Task: estimate the PET-MAD-S 1.6 (machine-learned potential) result for GST124 [I-4m2, tetragonal].
Answer: lowest optical phonon at the zone centre (negative if imaginary) -117.7 cm⁻¹

Q: What does PET-OMat-S (machine-learned potential) give for Al4PSb3 [Pmm2]?
A: The lowest optical phonon at the zone centre (negative if imaginary) is 59.08 cm⁻¹.

Task: estimate the SevenNet-l3i5 (machine-learned potential) result for Hf2SnSiO8 [I-4m2, tetragonal].
Answer: lowest optical phonon at the zone centre (negative if imaginary) 66.23 cm⁻¹

Q: What does PET-MAD-S 1.6 (machine-learned potential) give for Li5As [R32]?
A: The lowest optical phonon at the zone centre (negative if imaginary) is 116.0 cm⁻¹.